Crystal, Symmetry, System, Method, Result, lab value
Hf4SSe3Te4, Pm, "neutral S on the Te site (S(Te)) (site 4 of 4), relative to the pure elements, supercell of 24 atoms", SevenNet-0+D3(BJ) (machine-learned potential), formation energy -1.19 eV, -
SnS2, R-3m, "two-dimensional (2D) nanosheet, 1 monolayer", HSE12s, EA 4.96 eV, "SnS2 (P-3m1): electron affinity = 4.16 eV (single crystal, 300 K, slight surface contamination, possible band bending, XPS and IPES)"